Calculated properties

At the MACE-MPA-0 (machine-learned potential) level, tetragonal La2RuAlO6 (space group #87) (uniaxial [001] strain of -2.4%) shows a volume of 11.9 Å³/atom.